formula, system, theory, monoclinic angle β [deg], V per cation [Å^3], "average in-plane stress (positive = tensile, negative = compressive) [GPa]"
P21/c monoclinic phase of Hf0.5Zr0.5O2 with Ge dopants occupying 6.25% of cation sites, "epitaxially strained to the (001) plane of the polar phase at -1% biaxial strain, in its own lowest-energy orientation, single Hf15Zr15Ge2O64 SQS", r2SCAN+rVV10, 97.9, 34.03, -2.1
monoclinic (P21/c) ZrO2 with Ge on 6.25% of the cation sites, "clamped to the polar phase's (001) plane at +1% biaxial strain, in its own lowest orientation, one quasi-random Zr30Ge2O64 cell", r2SCAN+rVV10, 98.7, 34.68, -2.2